Computed values

Formula	Theory	Remark	Result
glassy B$_{19}$C$_{81}$ (at.%, mass density 2.933 g cm⁻³)	r²SCAN	a learned potential made the glass	low-frequency dielectric constant 14.3
glassy Si$_{0.52}$Al$_{0.48}$O$_{0.704}$N$_{0.704}$	r2SCAN with HSE06's shift	a learned potential made the glass	theoretical Tauc optical gap 5.12 eV; index of refraction at 633 nm 1.852
glassy Si$_{36}$Te$_{64}$ (at.%)	r2SCAN with HSE06's shift	a learned potential made the glass	index of refraction at 1550 nm 2.895
glassy (SiO$_{2}$)$_{0.701}$(Na$_{2}$O)$_{0.195}$(Al$_{2}$O$_{3}$)$_{0.104}$	r2SCAN with HSE06's shift	a learned potential made the glass	theoretical Tauc optical gap 6.07 eV; index of refraction at 633 nm 1.490
glassy Ge$_{17}$Te$_{63}$Se$_{20}$ (at.%)	r2SCAN with HSE06's shift	a learned potential made the glass	index of refraction at 1550 nm 4.066
glassy (SiO$_{2}$)$_{0.889}$(K$_{2}$O)$_{0.111}$	r²SCAN	a learned potential made the glass	low-frequency dielectric constant 5.22
glassy (SiO$_{2}$)$_{0.65}$(SrO)$_{0.16}$(GeO$_{2}$)$_{0.1}$(MgO)$_{0.09}$	r2SCAN+rVV10	a learned potential made the glass	mass density ρ$_{m}$ 2.970 g cm⁻³; Young's modulus (Y) 67.3 GPa; average cation coordination number 4.56; average bond distance 1.925 Å; energy of formation ΔE$_{f}$ -2.91 eV per atom
glassy (ZnO)$_{0.6}$(GeO$_{2}$)$_{0.26}$(WO$_{3}$)$_{0.14}$	r2SCAN+rVV10	a learned potential made the glass	mass density ρ$_{m}$ 5.464 g cm⁻³; Young's modulus (Y) 71.0 GPa; average cation coordination number 4.42; average bond distance 1.907 Å; energy of formation ΔE$_{f}$ -1.79 eV per atom
amorphous Hf50Ti30Zr20 oxide	r2SCAN with HSE06's shift	a learned potential made the glass	theoretical Tauc optical gap 4.41 eV; index of refraction at 633 nm 2.175
glassy (Ta$_{2}$O$_{5}$)$_{0.51}$(Al$_{2}$O$_{3}$)$_{0.36}$(La$_{2}$O$_{3}$)$_{0.13}$	r2SCAN with HSE06's shift	a learned potential made the glass	theoretical Tauc optical gap 4.91 eV; index of refraction at 633 nm 1.984
amorphous Ge43Se57	r2SCAN+rVV10	a learned potential made the glass	mass density ρ$_{m}$ 4.590 g cm⁻³; Young's modulus (Y) 24.7 GPa; average number of nearest neighbors per atom 2.84; average bond distance 2.448 Å; energy of formation ΔE$_{f}$ -0.162 eV per atom
amorphous Al63Sr21K16 oxide	r²SCAN	a learned potential made the glass	low-frequency dielectric constant 8.57